crystal & space group & method & volume per atom [Å3/atom] \\
\hline
Pd3Cd & Pm-3m & revTPSS & 15.5 \\